First-principles data

Calculations on the reaction [CHO2]* + Mo(CO)6 → [CHO2]Mo(CO)5* + CO at a full inhibitor layer of HCOOH (bound by HCOOH → CHO2* + ½ H2; 5.6 per nm²) on bare TiN(100) (1.78 nm² cell) with r2SCAN+rVV10 (remark: not checked against measurements; from a constrained structure, not a true saddle; its electronic state is in doubt) yield an E_TS − E_IS, with the adsorbed state as initial state (IS) of 1.81 eV.